Crystal & Symmetry & System & Method & Remark & Result \\
\hline
elemental ruthenium & P63/mmc & substitutional Ti-Ti pair on Ru sites, supercell of 96 sites, pair distance 2.81 Å, ideal sites 2.65 Å apart, 4 shared host neighbours & PBEsol on rescaled r2SCAN geometries & the same calculation in r2SCAN missed its lab check on indium's pairs in Cu and Ag & binding energy Eb (positive values indicate an attractive interaction) -0.255 eV \\
copper & Fm-3m & C-N interstitial pair, 108-site cell, pair separation 2.81 Å, 2 common host neighbours, C with 6 and N with 6 Cu neighbours & RPBE on rescaled r2SCAN geometries & not checked against measurements & binding energy Eb (positive values indicate an attractive interaction) -0.307 eV \\
one Ag atom on free-standing pristine monolayer 1T-HfS2 & - & - & r2SCAN+rVV10 & this method missed its lab check & binding energy at the global-minimum site with respect to the free atom, positive if bound 1.46 eV; energy change on moving one Ag atom from the bulk to its most stable site 1.71 eV \\
isolated Nb atom on suspended single-layer h-BN containing a hexavacancy whose 6 edge atoms are each passivated by one H & - & - & r2SCAN+rVV10 & this method missed its lab check & binding energy at the global-minimum site with respect to the free atom, positive if bound 1.32 eV; energy at the penetration transition state, referenced to the free atom -0.81 eV; energy change on moving one Nb atom from the bulk to its most stable site 5.45 eV; relative energy of the pass-through transition state (zero: Nb atom in its bulk) 5.95 eV; most favourable site energy, adatom on the perfect sheet taken as zero -0.39 eV; saddle-point energy for permeation through the sheet, relative to an adatom on the pristine sheet 0.12 eV \\
one Mg atom on free-standing pristine graphene & - & - & HSE06+rVV10 on r2SCAN+rVV10 geometries & the same calculation in r2SCAN+rVV10 missed its lab check & binding energy at the global-minimum site with respect to the free atom, positive if bound 0.17 eV; energy at the penetration transition state, referenced to the free atom 10.70 eV \\
one B atom on free-standing pristine hexagonal bilayer SiO2 & - & - & RPBE-D3(0) on r2SCAN+rVV10 geometries & barely checked against measurements & adsorption energy E_ads at the most favourable site (referenced to the free atom, positive means bound) 0.39 eV \\
single Ir atom on defective monolayer h-BN (free-standing, 4-atom vacancy: one B and its three first neighbours) & - & - & rev-vdW-DF2 on r2SCAN+rVV10 geometries & the same calculation in r2SCAN+rVV10 missed its lab check & binding energy at the global-minimum site with respect to the free atom, positive if bound 5.72 eV; energy at the penetration transition state, referenced to the free atom -5.70 eV; most favourable site energy, adatom on the perfect sheet taken as zero -4.73 eV; saddle-point energy for permeation through the sheet, relative to an adatom on the pristine sheet -4.71 eV \\
single Ru atom on freestanding monolayer 1H-MoSe2 with one Mo and three adjacent Se atoms removed from the upper face & - & - & HSE06+rVV10 on r2SCAN+rVV10 geometries & the same calculation in r2SCAN+rVV10 missed its lab check & binding energy at the global-minimum site with respect to the free atom, positive if bound 6.51 eV; energy at the penetration transition state, referenced to the free atom -5.57 eV; most favourable site energy, adatom on the perfect sheet taken as zero -4.33 eV; saddle-point energy for permeation through the sheet, relative to an adatom on the pristine sheet -3.39 eV \\
one Hf atom on suspended graphene with a V2 defect whose 4 dangling-bond atoms are exchanged alternately for N and O & - & - & RPBE on r2SCAN+rVV10 geometries & the same calculation in r2SCAN+rVV10 missed its lab check & binding energy at the global-minimum site with respect to the free atom, positive if bound 6.77 eV; energy at the penetration transition state, referenced to the free atom -3.82 eV; most favourable site energy, adatom on the perfect sheet taken as zero -5.88 eV; saddle-point energy for permeation through the sheet, relative to an adatom on the pristine sheet -2.94 eV \\
single N atom on a pristine freestanding h-BN monolayer & - & - & r2SCAN+rVV10 & barely checked against measurements & adsorption energy E_ads at the most favourable site (referenced to the free atom, positive means bound) 0.18 eV; energy relative to ½ N2 (at its deepest site) 4.60 eV \\
isolated Mo atom on suspended single-layer h-BN containing a hexavacancy whose 6 edge atoms are each passivated by one H & - & - & r2SCAN+rVV10 & this method missed its lab check; a lower state that displaces an atom of the sheet isn't counted & binding energy at the global-minimum site with respect to the free atom, positive if bound 0.32 eV; energy change on moving one Mo atom from the bulk to its most stable site 5.67 eV; most favourable site energy, adatom on the perfect sheet taken as zero -0.07 eV \\
single Rh atom on freestanding 1T-HfS2 monolayer with two S vacancies at nearest sites on opposite faces & - & - & r2SCAN+rVV10 & this method missed its lab check & binding energy at the global-minimum site with respect to the free atom, positive if bound 6.74 eV; energy at the penetration transition state, referenced to the free atom -4.95 eV; energy change on moving one Rh atom from the bulk to its most stable site -0.95 eV; relative energy of the pass-through transition state (zero: Rh atom in its bulk) 0.84 eV; most favourable site energy, adatom on the perfect sheet taken as zero -2.54 eV; saddle-point energy for permeation through the sheet, relative to an adatom on the pristine sheet -0.75 eV \\